Simulation summary

RPBE//rev-vdW-DF2 predicts that the reaction CH₂C(O)CHC(CH₂)O* + O* → CH₂C(O)CHC(CH)O* + OH* on the Rh(100) surface has an activation barrier from reactants adsorbed at infinite separation of 1.29 eV.
RPBE//rev-vdW-DF2 predicts that the reaction Ir(hfac)(CO)2* + H* → Ir(CO)2* + Hhfac* on Ir(100) (Hhfac: hexafluoroacetylacetone (enol), hfac: hexafluoroacetylacetonate) (remark: the saddle is only one stage's, and another may be higher; the barrier may be too low, as DFT didn't follow the whole path; DFT didn't follow the whole path) has an activation barrier from reactants adsorbed at infinite separation of 0.87 eV.
r2SCAN+rVV10//rev-vdW-DF2 predicts that the reaction CH3OH* + I* → CH3O* + HI* on Mo(321) precovered with 5.4 I per nm² (1.11 nm² cell) (remark: the same calculation in rev-vdW-DF2 missed its lab check on clean surfaces' barriers) has an activation barrier from reactants adsorbed at infinite separation of 0.59 eV and a transition-state energy relative to the separately adsorbed products of 0.21 eV.
r2SCAN+rVV10//rev-vdW-DF2 gives the reaction Al(C2H5)3Cl* + ZrCp2Cl* → Zr(C2H5)Cp2Cl* + Al(C2H5)2Cl* on Al-terminated D023-ZrAl3(110) (remark: the same calculation in rev-vdW-DF2 missed its lab check; the path's real top is probably higher; only an estimate, as no saddle converged) an activation barrier from reactants adsorbed at infinite separation of 1.22 eV.